Computed values

RbAcS2 (R-3m); HSE06; calculated min. direct gap 3.86 eV; calculated energy gap including spin-orbit interaction 3.66 eV; calculated Eg^dir (with SOC) 3.73 eV
Gd3NpO4Br4 (Amm2, orthorhombic); HSE06; calculated min. direct gap 3.23 eV